First-principles data

MgLaCuZn [#216], neutral Mg-site vacancy (V_Mg), 32-atom cell, from the pure elements by rMS-RPBEl (remark: doubtful: it includes the strain energy of another functional's geometry) => defect formation enthalpy ΔH_f 1.8 eV
Ba3In3Ga2 [#194], neutral Ba-site vacancy (V_Ba) (18-fold site), 32-atom cell, from the pure elements by r²SCAN+SOC (remark: doubtful: it includes the strain energy of another functional's geometry) => defect formation enthalpy ΔH_f 1.9 eV
LaOs2B2 [#70], neutral Xe interstitial (Xe_i), 30-atom cell, from the pure elements by DFT-HSE06 (remark: doubtful: it includes the strain energy of another functional's geometry) => defect formation enthalpy ΔH_f 10.0 eV
Mo4S7Te [P3m1], neutral S vacancy (site 3 of 7), 36-atom cell, from the pure elements by DFT (LDA) (remark: doubtful: it includes the strain energy of another functional's geometry) => defect formation enthalpy ΔH_f 3.7 eV
Co3Pd2Ni5 [#8], neutral antisite Co on the Pd sublattice (Co_Pd) (next to 5 Co, 3 Ni and 5 Pd), 30-atom cell, from the pure elements by DFT-PBEsol => defect formation enthalpy ΔH_f 0.1 eV
W2Mo3S4Se6 [#8], neutral antisite Se on the W sublattice (Se_W) (next to 2 S and 4 Se), 30-atom cell, from the pure elements by HSE06+D3(BJ) (remark: doubtful: it includes the strain energy of another functional's geometry) => defect formation enthalpy ΔH_f 5.3 eV
Pt5NiAl9 [#156], neutral Al-site vacancy (V_Al) (site 8 of 9), 45-atom cell, from the pure elements by DFT-HSE06 (remark: doubtful: it includes the strain energy of another functional's geometry) => defect formation enthalpy ΔH_f 3.2 eV
Ca2Pd3AgSb4 [#115], neutral Sb-site vacancy (V_Sb) (site 1 of 3), 30-atom cell, from the pure elements by DFT (LDA) (remark: doubtful: it includes the strain energy of another functional's geometry) => defect formation enthalpy ΔH_f 1.6 eV
Sr6AgIn [#12], neutral native In interstitial (In_i), 32-atom cell, from the pure elements by DFT-HSE06 (remark: doubtful: it includes the strain energy of another functional's geometry) => defect formation enthalpy ΔH_f -0.4 eV
FePd2O6, neutral antisite Pd on the Fe sublattice (Pd_Fe) in a sheet, 36-atom cell, from the pure elements by DFT-r2SCAN (remark: doubtful: the cells may differ in a second way, such as a distortion that only some of them made, so their differences needn't come from the stated change) => defect formation enthalpy ΔH_f 1.8 eV
La3IrPd2Sn3 [#189], neutral native Sn interstitial (Sn_i), 27-atom cell, from the pure elements by DFT-HSE06 (remark: doubtful: it includes the strain energy of another functional's geometry) => defect formation enthalpy ΔH_f 2.4 eV
Zr8Bi [I4/mmm], neutral Zr vacancy (next to 1 Bi and 11 Zr), 27-atom cell, Zr-rich by PET-MAD-S 1.6 (machine-learned potential) => defect formation enthalpy ΔH_f 2.0 eV
Pd6BiO8 [#225], neutral Pd-site vacancy (V_Pd), 30-atom cell, from the pure elements by MACE-MPA-0 (machine-learned potential) => defect formation enthalpy ΔH_f 1.5 eV
InAl2NAs2 [#119], neutral native As interstitial (As_i), 30-atom cell, from the pure elements by DFT-HSE06 (remark: doubtful: it includes the strain energy of another functional's geometry) => defect formation enthalpy ΔH_f 0.1 eV
Hf4ZrSSe9 [#156], neutral antisite Zr on the Hf sublattice (Zr_Hf) (site 3 of 4), 45-atom cell, from the pure elements by HSE06+D3(BJ) (remark: doubtful: it includes the strain energy of another functional's geometry) => defect formation enthalpy ΔH_f 0.0 eV
Cu7Ge [#225], neutral antisite Ge on the Cu sublattice (Ge_Cu) (next to 12 Cu), 32-atom cell, Ge-rich by DFT-HSE06 (remark: doubtful: it includes the strain energy of another functional's geometry) => defect formation enthalpy ΔH_f 0.3 eV
Au5Ag4In2 [Pbam], neutral Au vacancy (next to 8 Ag and 4 Au), 44-atom cell, from the pure elements by DFT (LDA) (remark: doubtful: it includes the strain energy of another functional's geometry) => defect formation enthalpy ΔH_f 1.3 eV
HfZrNb2Sn2 [I4mm], neutral Hf vacancy, 30-atom cell, from the pure elements by r²SCAN+SOC (remark: doubtful: it includes the strain energy of another functional's geometry) => defect formation enthalpy ΔH_f 2.8 eV
NbNiSn [#194], neutral antisite Sn on the Nb sublattice (Sn_Nb), 36-atom cell, from the pure elements by DFT-r2SCAN => defect formation enthalpy ΔH_f 1.0 eV
Pb6SSe4Te [#1], neutral antisite S on the Pb sublattice (S_Pb) (next to 6 Se), 36-atom cell, from the pure elements by DFT (LDA) (remark: doubtful: it includes the strain energy of another functional's geometry) => defect formation enthalpy ΔH_f 2.6 eV
IrAgCu2Al4 [#156], neutral antisite Al on the Ag sublattice (Al_Ag), 32-atom cell, from the pure elements by PET-OMAD-S (machine-learned potential) => defect formation enthalpy ΔH_f 0.0 eV
TiSnPt2Se8 [C2/m], neutral Pt-on-Se antisite (site 3 of 4), 24-atom cell, from the pure elements by r²SCAN+rVV10 => defect formation enthalpy ΔH_f 1.3 eV
Y$_3$Mn$_2$Ge$_7$ (yttrium manganese germanide) [P2/m, No. 10], neutral Y-on-Mn antisite defect, 24-atom supercell, elemental reference states by DFT-PBEsol => defect formation enthalpy ΔH_f 1.6 eV
elpasolite Cs2NaBiF6, neutral H interstitial (H_i), 30-atom cell, from the pure elements by DFT-r2SCAN => defect formation enthalpy ΔH_f 2.3 eV
Nb10Si6C [#162], neutral antisite Si on the Nb sublattice (Si_Nb) (site 1 of 3), 34-atom cell, from the pure elements by r²SCAN+D3(BJ) => defect formation enthalpy ΔH_f 1.7 eV
TiMo3Te8 [#8], neutral antisite Mo on the Te sublattice (Mo_Te) (site 1 of 4), 24-atom cell, from the pure elements by r²SCAN+rVV10 => defect formation enthalpy ΔH_f 3.7 eV
NiCu2Al4 [#139], neutral antisite Ni on the Al sublattice (Ni_Al), 28-atom cell, from the pure elements by optB88-vdW (remark: doubtful: it includes the strain energy of another functional's geometry) => defect formation enthalpy ΔH_f 0.0 eV
TaNb14Mo [#123], neutral antisite Mo on the Nb sublattice (Mo_Nb) (site 4 of 5), 32-atom cell, from the pure elements by DFT-PBEsol => defect formation enthalpy ΔH_f -0.2 eV
Cd4SnS3Te2 [#8], neutral Te-site vacancy (V_Te) (next to 3 Cd and 3 Sn), 30-atom cell, from the pure elements by optB88-vdW (remark: doubtful: it includes the strain energy of another functional's geometry) => defect formation enthalpy ΔH_f 1.2 eV
Y4As3Sb [#65], neutral Y-site vacancy (V_Y) (next to 5 As and 1 Sb), 32-atom cell, from the pure elements by DFT-PBEsol => defect formation enthalpy ΔH_f 6.0 eV
TaPt [Pmma], neutral Pt vacancy (site 1 of 2), 24-atom cell, Ta-rich by BLYP (remark: doubtful: it includes the strain energy of another functional's geometry) => defect formation enthalpy ΔH_f 1.4 eV
La8Si5As [#82], neutral La-site vacancy (V_La) (site 1 of 2), 28-atom cell, from the pure elements by DFT-r2SCAN => defect formation enthalpy ΔH_f 2.9 eV